DFT results

Compound  Space group  Theory  Result
YIrO4  P2_1/c, monoclinic  r2SCAN meta-GGA  equilibrium crystal shape (ECS) elongation 1.08; flatness of the equilibrium crystal habit 1.1; largest {hkl} Wulff area fraction 22 %; weighted surface energy of the Wulff shape 1.27 J/m2; 5 nm particle formation energy -1.982 eV/atom; equilibrium crystal shape (ECS) sphericity Ψ 0.93
ZnBeTe2(0 1 0) surface  Pna2_1, orthorhombic  r2SCAN meta-GGA  ionization potential 5.5 eV
Al2SbAs  Pmc2_1, orthorhombic  r²SCAN+rVV10  E_f -0.4 eV/atom
KLiBaSrH6  F-43m, cubic  HSE06 hybrid DFT  calculated E_g 3.2 eV